DFT results

HSE06 run on ScAgSe2 in P3m1 finished: E_f = -1.29 eV per atom